At the the Bethe-Salpeter equation for an X-ray absorption spectrum (on r2SCAN's bands) level, LiBC (lithium borocarbide) [P63/mmc] shows a BSE-calculated cross-section σ at the first peak of the carbon K-edge NEXAFS spectrum of 1.50 Mb.